Calculated properties

## distorted, bare (100) slab of cubic TaN, N atom (in C6H18N3Sn; bonded to 2 C and Sn, and to Ta of the surface; one of 2 alike) of reacted Sn(NMe2)4 (split into C6H18N3Sn (on Ta) and C2H6N (on Ta)), adsorbate coverage of 0.65 per nm²
r2SCAN ΔSCF on r2SCAN+rVV10 geometries results
remark: its lab check passed, but had no case like this; the thin slab distorts; the surface is metastable, as it has a lower form; the slab is probably too thin, so it may be 0.4 eV off; other products may be lower
N 1s core-level binding energy (CLBE, Fermi-level reference, aligned to one measured peak): 399.21 eV
N 1s CLS relative to the substrate component: 0.79 eV
initial-state term of ΔEB(N 1s) relative to the substrate line: -0.31 eV
N 1s core-level shift from the substrate line (final-state part only): 1.10 eV